Simulation summary

Interstitial palladium in t-ZrO<sub>2</sub> was studied in DD-RSH-CAM (remark: a lower state may be missing; this method missed its lab check on levels), where its emission width at 300 K (hole capture at charge +1) equals 0.80 eV.

Tungsten on the hafnium site in monoclinic HfO<sub>2</sub> was studied in HSE06, where its emission width at 300 K (electron capture at charge +2) equals 0.70 eV.

Silver on the indium site in ZB InP was studied in HSE06, where its emission width at 300 K (electron capture at charge -1) equals 0.21 eV.

Within DD-RSH-CAM, hafnium on the lithium site in LiNbO3-type LiTaO<sub>3</sub> is found to have an emission width at 300 K (hole capture at charge +2) of 0.75 eV.